Calculated properties

Q: What does AM05 give for TaMnNi3Rh3 intermetallic [Amm2] (remark: doubtful: it includes the strain energy of another functional's geometry)?
A: The excess enthalpy over a mechanical mixture of P4/mmm TaMnRh6 and P4/mmm TaMnNi6 is 11.64 meV per atom.